DFT results

r2SCAN+rVV10 gives bare TiN(100) following bromine adsorption, 16.8 × 10¹⁴ cm⁻² Br added (periodic surface cell, 0.71 nm² in area) (remark: a rebuilt layer, which a real surface needn't reach; from a provisional projection; the slab may be too thin) a ⟨ICOHP⟩ of Br–Ti bonds, added Br bound to 2 Ti of -2.54 eV and a mean ICOBI per Br–Ti bond, added Br with 2 Ti neighbours of 0.50.
r2SCAN+rVV10 gives initially bare anatase TiO2(101), after adsorbing 3.4 HBr per nm² (1.16 nm² cell) (remark: from a provisional projection) a ⟨ICOHP⟩ of Br–Ti bonds, added Br bound to 1 Ti of -3.74 eV and a mean ICOBI per Br–Ti bond, added Br with 1 Ti neighbours of 0.87.